[rev-vdW-DF2] TaWSe3Te (P3m1), -1% uniaxial strain along [1-100]: unit-cell edge length a = 3.404 Å, length of lattice vector c = 13.31 Å, mass density = 9.011 g/cc, average nearest-neighbor distance ⟨d_NN⟩ = 2.602 Å, shortest bond length from Se to its first coordination sphere = 2.562 Å, longest Se bond length in the first coordination shell = 2.581 Å
[DFT (PBEsol)] B2 IrAl: unit-cell edge length a = 2.993 Å, mass density = 13.57 g/cc, average nearest-neighbor distance ⟨d_NN⟩ = 2.592 Å; vs experiment: a = 2.987 Å (B2, Ir-rich, nominal 49 at.% Al, powder metallurgy alloy, XRD), density 13.709 g/cm³ (X-ray)
[DFT (PBEsol)] trigonal SiGe (No. 156), +0.75% uniaxial strain along [0001]: unit-cell edge length a = 3.910 Å, length of lattice vector c = 19.52 Å, mass density = 3.882 g/cc, average nearest-neighbor distance ⟨d_NN⟩ = 2.398 Å, shortest bond length from Si to its first coordination sphere = 2.377 Å, longest Si bond length in the first coordination shell = 2.427 Å
[DFT (PBEsol)] Li4H4SeSO10 (P1), -1% uniaxial strain along [100]: unit-cell edge length a = 4.805 Å, cell length b = 5.552 Å, length of lattice vector c = 8.333 Å, mass density = 2.363 g/cc, average nearest-neighbor distance ⟨d_NN⟩ = 1.470 Å, shortest bond length from Li to its first coordination sphere = 1.914 Å
[DFT (PBE)] monoclinic Nb₄SiCN₂ (No. 12), +3% biaxial strain in the (001) plane: unit-cell edge length a = 10.65 Å, cell length b = 3.187 Å, length of lattice vector c = 6.747 Å, mass density = 6.447 g/cc, average nearest-neighbor distance ⟨d_NN⟩ = 2.206 Å, shortest bond length from C to its first coordination sphere = 2.098 Å
[DFT-LDA] Ga2AlN3 (P3m1), +2.4% uniaxial strain along [11-20]: unit-cell edge length a = 3.131 Å, length of lattice vector c = 15.18 Å, mass density = 5.290 g/cc, average nearest-neighbor distance ⟨d_NN⟩ = 1.905 Å, shortest bond length from Ga to its first coordination sphere = 1.920 Å, longest Ga bond length in the first coordination shell = 1.944 Å
[DFT (PBE)] orthorhombic BaCaH₄ (No. 31): unit-cell edge length a = 3.940 Å, cell length b = 6.443 Å, length of lattice vector c = 7.294 Å, mass density = 3.254 g/cc, average nearest-neighbor distance ⟨d_NN⟩ = 2.405 Å
[DFT (PBE)] rhombohedral NiAl₄ (No. 166): unit-cell edge length a = 2.835 Å, length of lattice vector c = 32.20 Å, mass density = 3.703 g/cc, average nearest-neighbor distance ⟨d_NN⟩ = 2.620 Å